Computed values

We ran GGA-PBEsol on the band of the Mg-O stretch of OH2 bonded to Mg (one mode per cell) at the reacting site before the step Mg-O-H* + HfCl4 → Mg-O-HfCl3* + HCl (earlier: MgCp2 binds at O-H and loses Cp as CpH, then H2O replaces the grafted group's Cp with OH, releasing CpH) on OH-terminated α-cristobalite SiO2(101) with 4.9 single Si-OH groups per nm² (1.6 nm² cell) (remark: such values missed their lab check in r2SCAN+rVV10; other bonds also changed, which the equation doesn't show; less sure, as it couples to atoms that were held) and found that its harmonic wavenumber is 439 cm⁻¹.